crystal & system & method & remark & activation barrier from the separately adsorbed reactants [eV] \\
\hline
the reaction Rh(acac)(CO)2* + O* → Rh(CH3C(O)CHC(CH2)O)(CO)2* + OH* on Rh(111) precovered with 7.6 O per nm² & 1.57 nm² cell, acac: acetylacetonate & RPBE//rev-vdW-DF2 & the layer rearranges into a higher form than its reference, and a lower one may exist; the search may have missed a lower arrangement of the layer & 1.31 \\
elementary step cyclo[C(C(CH$_3$)$_2$)CHCHC(CH$_3$)(O)CHCH]* + O* -> cyclo[C(C(CH$_2$)(CH$_3$))CHCHC(CH$_3$)(O)CHCH]* + OH* on the Ru(10$\bar{1}$1) surface & - & rev-vdW-DF2 & this method missed its lab check & 1.30 \\
*CH$_2$CCCH$_2$CHC + *O → *CH$_2$CCCHCHC + *OH on Ir(211) & - & optB88-vdW//rev-vdW-DF2 & the same calculation in rev-vdW-DF2 missed its lab check & 1.29 \\
NH$_2$_ad + O_ad → NH_ad + OH_ad on TaN(10$\bar{1}$1) (ε phase, N-terminated) & - & RPBE//rev-vdW-DF2 & the barrier may be too low, as DFT didn't follow the whole path; a much lower path may exist & 1.55 \\
the reaction Mo(Cp)* + O* → Mo* + cyclo[CH(O)CHCHCHCH]* on Mo(321) & - & rev-vdW-DF2 & this method missed its lab check; only an estimate, as no saddle converged & 2.42 \\
surface reaction NiHCl* + H* ⟶ NiCl* + H$_2$* on the Al/Ni-terminated NiAl(110) slab & - & rev-vdW-DF2 & this method missed its lab check & 1.12 \\
AlH$_3$* + ScCl$_3$* → AlH$_3$Cl* + ScCl$_2$* on Al$_3$Sc(111) (Al/Sc termination) & - & RPBE//rev-vdW-DF2 & the saddle is only one stage's, and another may be higher; DFT didn't follow the whole path; the top lies below the separated reactants or products & 0.67 \\
NH$_2$* + O* -> NH* + OH* step on the Si-terminated tetragonal MoSi$_2$(112) slab & - & optB88-vdW//rev-vdW-DF2 & the same calculation in rev-vdW-DF2 missed its lab check; a much lower path may exist & 1.16 \\